Simulation summary

At the DFT (r2SCAN) level, the (11-20) surface of Zr2Sn (space group P63/mmc) (t_film = 10.0 Å) (remark: doubtful) shows a mean density of states in a window of roughly ±0.2 eV centred on EF of 0.654 states/eV per atom.
At the DFT (LDA) level, CaHgSn (space group P63mc) shows a mean density of states in a window of roughly ±0.2 eV centred on EF of 0.160 states/eV per atom.
According to vdW-DF3-opt2, a freestanding sheet of Hf4ZrSTe9 (space group Cm) (2 monolayers) has a mean density of states in a window of roughly ±0.2 eV centred on EF of 0.203 states/eV per atom.
According to DFT (r2SCAN), the (1 0 0) surface of Ir3Cu4Al3 (space group P2/m) (t_film = 16.9 Å) has a mean density of states in a window of roughly ±0.2 eV centred on EF of 0.442 states/eV per atom.
According to DFT (r2SCAN), the (111) surface of L12 YPd3 (space group Pm-3m) (4.7 Å film) has a mean density of states in a window of roughly ±0.2 eV centred on EF of 0.447 states/eV per atom.
At the hybrid DFT (HSE06) level, the (11-20) surface of V2IrC (space group P63/mmc) (t_film = 4.2 Å) shows a mean density of states in a window of roughly ±0.2 eV centred on EF of 0.520 states/eV per atom.
At the DFT (PBEsol) level, Ta4Pd (space group Fmmm) shows a mean density of states in a window of roughly ±0.2 eV centred on EF of 1.034 states/eV per atom, a G_VRH of 54.52 GPa, a polycrystalline Young's modulus (Hill) of 150.6 GPa, a Poisson's ratio νH in the Hill approximation of 0.381, a vL (polycrystal) of 4.176 km s⁻¹ and a polycrystalline shear wave velocity of 1.832 km s⁻¹.
According to DFT (PBEsol), the (1 1 0) surface of PdAuAgCu (space group P4mm) (t_film = 4.0 Å) (remark: doubtful) has a mean density of states in a window of roughly ±0.2 eV centred on EF of 0.372 states/eV per atom.
According to DFT (PBEsol), the (11-20) surface of Ru3CuAl2 (space group P-3m1) (4.2 Å film) has a mean density of states in a window of roughly ±0.2 eV centred on EF of 1.243 states/eV per atom.
According to hybrid DFT (HSE06), the (100) surface of Ti2IrSi2 (space group P4/mbm) (9.1 Å film) has a mean density of states in a window of roughly ±0.2 eV centred on EF of 0.350 states/eV per atom.
According to HSE12s, the (1 0 0) surface of Sc5AsSe5 (space group C2/m) (t_film = 17.1 Å) has a mean density of states in a window of roughly ±0.2 eV centred on EF of 0.349 states/eV per atom.
According to DFT (r2SCAN), the (11-20) surface of ordered W0.75Mo0.25C (space group P-6m2) (t_film = 5.8 Å) has a mean density of states in a window of roughly ±0.2 eV centred on EF of 0.525 states/eV per atom.